Calculated properties

SnZnSeTe (space group R3m) was studied in DFT-LDA, where its lowest optical phonon at the zone centre (negative if imaginary) equals 45.81 cm⁻¹.
Within MACE-MPA-0 (machine-learned potential), Rb2La2Sb2O (space group Imm2) is found to have a lowest optical phonon at the zone centre (negative if imaginary) of -82.65 cm⁻¹.
Within PET-MAD-S 1.6 (machine-learned potential), ordered Sn0.1Si0.9 (space group I-4m2) is found to have a lowest optical phonon at the zone centre (negative if imaginary) of 78.41 cm⁻¹.
RuAl (ruthenium monoaluminide) (space group P-6m2) was studied in PET-OMat-S (machine-learned potential), where its lowest optical phonon at the zone centre (negative if imaginary) equals 221.9 cm⁻¹.
Within DFT-LDA, ordered Sn0.5Ge0.5 (space group C2/m) (+4.5% biaxial strain parallel to (010)) is found to have a lowest optical phonon at the zone centre (negative if imaginary) of 42.61 cm⁻¹.
hexagonal gallium(III) nitride (ε_[1-100] = -1%, uniaxial) was studied in DFT (PBEsol), where its lowest optical phonon at the zone centre (negative if imaginary) equals 136.1 cm⁻¹.
the iridium platinum silicide IrPt3Si4 (space group Pm) was studied in PET-OMat-S (machine-learned potential), where its lowest optical phonon at the zone centre (negative if imaginary) equals 28.58 cm⁻¹.
GeS (germanium(II) sulfide) (space group R3m) was studied in DFT-LDA, where its lowest optical phonon at the zone centre (negative if imaginary) equals 89.74 cm⁻¹.
Within PET-MAD-S 1.6+D3(BJ) (machine-learned potential), Sr2SeCl2 (space group Ibam) is found to have a lowest optical phonon at the zone centre (negative if imaginary) of -53.87 cm⁻¹.
Within PBE+D3(BJ), MoSeTe (space group P-3m1) (+2% biaxial strain in the (0001) plane) is found to have a lowest optical phonon at the zone centre (negative if imaginary) of 29.45 cm⁻¹.
rutile (titania) was studied in DFT (PBEsol) (remark: doubtful), where its lowest optical phonon at the zone centre (negative if imaginary) equals 83.08 cm⁻¹.
cubic cobalt monogermanide was studied in DFT (PBE), where its lowest optical phonon at the zone centre (negative if imaginary) equals 133.7 cm⁻¹.
Within PET-OMAD-S (machine-learned potential), the cadmium zinc oxide CdZn2O3 (space group P63mc) (ε_[0001] = +0.8%, uniaxial) is found to have a lowest optical phonon at the zone centre (negative if imaginary) of 29.74 cm⁻¹.
the tungsten chromium oxide W2CrO9 (space group Cmmm) was studied in PET-MAD-S 1.6 (machine-learned potential), where its lowest optical phonon at the zone centre (negative if imaginary) equals -684.6 cm⁻¹.
ordered ZnS0.5Se0.5 (space group P3m1) (-1% biaxial strain parallel to (0001)) was studied in Stillinger-Weber (force field), where its lowest optical phonon at the zone centre (negative if imaginary) equals 97.96 cm⁻¹.
Within MACE-MPA-0 (machine-learned potential), Na2In2O3Se (space group Imm2) is found to have a lowest optical phonon at the zone centre (negative if imaginary) of 68.50 cm⁻¹.
Within rev-vdW-DF2, Al2B2N3P (space group Pmm2) is found to have a lowest optical phonon at the zone centre (negative if imaginary) of -209.6 cm⁻¹.
Within SevenNet-l3i5 (machine-learned potential), ordered CdS0.25Se0.25Te0.5 (space group P4/mmm) is found to have a lowest optical phonon at the zone centre (negative if imaginary) of -77.10 cm⁻¹.
Within DFT (PBE), the zirconium niobium nitride ZrNbN2 (space group P4/mmm) (+3.6% biaxial strain parallel to (001)) is found to have a lowest optical phonon at the zone centre (negative if imaginary) of 118.8 cm⁻¹.
Within PET-OMat-S+D3(BJ) (machine-learned potential), S (sulphur) (space group P3121) is found to have a lowest optical phonon at the zone centre (negative if imaginary) of 136.5 cm⁻¹.
rutile magnesium difluoride (space group P42/mnm) (-3.6% biaxial strain parallel to (001)) was studied in DFT (PBEsol), where its lowest optical phonon at the zone centre (negative if imaginary) equals 37.50 cm⁻¹, its mean electronic relative permittivity equals 2.015, its long-wavelength refractive index (mean over directions) equals 1.419 and its birefringence (extraordinary less ordinary index) equals 0.018. Experiment gives unstrained MgF2 (P42/mnm) a refractive index of 1.389 (polycrystal, at 587.6 nm, hot-pressed) and a size of the birefringence of 0.012 (single crystal, green light, optically positive). Experiment gives unstrained MgF2 (rutile, P42/mnm) an electronic permittivity of 1.9.
wurtzite MgTe (space group P63mc) (-2.4% biaxial strain in the (0001) plane) was studied in DFT (PBEsol), where its lowest optical phonon at the zone centre (negative if imaginary) equals 33.27 cm⁻¹ and its mean electronic relative permittivity equals 5.609.
Within PET-OMAD-S (machine-learned potential), intermetallic CoNiAl2 (space group P4/mmm) is found to have a lowest optical phonon at the zone centre (negative if imaginary) of 181.0 cm⁻¹.
Within SevenNet-0 (machine-learned potential), AgNiSbCl (space group R3m) (remark: doubtful: it relaxed to a cell whose proportions differ from the given one's by over 8%) is found to have a lowest optical phonon at the zone centre (negative if imaginary) of 15.46 cm⁻¹.